According to r2SCAN+U, haydeeite (Cu3Mg(OH)6Cl2) has an E_form of -1.25 eV/atom.
At the r²SCAN level, ScTaGe [P4/nmm] shows an E_form of -0.67 eV/atom.
According to r²SCAN, Zr3Ga3C [Fd-3m] has an E_form of -0.65 eV/atom.
According to HSE06, In2Ti2O7 [Fd-3m] has an E_form of -2.37 eV/atom.
According to rev-vdW-DF2, beta-TaON [P21/c] has an E_form of -2.10 eV/atom.
As measured, V4O7 (P-1) has a formation enthalpy of -635 kcal/mol (298 K). At the r2SCANh level, V4O7 [P-1] shows an E_form of -2.78 eV/atom.
According to r²SCAN, Ho4Mn3RuSi4 [P-4m2] has an E_form of -0.72 eV/atom.
According to r2SCAN+rVV10, KSrVO4 [Pnma] has an E_form of -2.92 eV/atom.
According to r²SCAN, Bi12TiO20 [I23] has an E_form of -1.49 eV/atom.
At the r²SCAN level, KNb3O8 [P21/c] shows an E_form of -2.83 eV/atom.
At the r2SCAN+rVV10 level, Au2Ga3 [P-3m1] shows an E_form of -0.12 eV/atom.
According to r2SCAN+rVV10, ordered BeGeAs1.5P0.5 [C2] has an E_form of -0.26 eV/atom.
At the r²SCAN level, B20 CoGe [P213] shows an E_form of -0.02 eV/atom.
According to rev-vdW-DF2, gamma-N has an E_form of -0.05 eV/atom.
According to r²SCAN, Y4PtIn [F-43m] has an E_form of -0.76 eV/atom.
At the r²SCAN level, Li2EuGeS4 [I-42m] shows an E_form of -1.42 eV/atom.
At the HSE06 level, La3Si6N11 [P4bm] shows an E_form of -1.42 eV/atom.
At the r²SCAN level, ordered Ge0.5Si0.5O2 [P3121] shows an E_form of -2.38 eV/atom.
According to r2SCAN+rVV10, stannite Cu2HgGeTe4 [I-42m] has an E_form of -0.12 eV/atom.
At the r²SCAN level, ThRhSi3 [I4mm] shows an E_form of -0.83 eV/atom.
At the HSE06 level, CsAs3O8 [C2/c] shows an E_form of -1.36 eV/atom.
At the r²SCAN level, Rh4ZnSi2 [I4/mmm] shows an E_form of -0.70 eV/atom.
According to r²SCAN, ScAlCO [R-3m] has an E_form of -1.92 eV/atom.
According to r²SCAN, Zr2CuSi2 [C2/m] has an E_form of -0.81 eV/atom.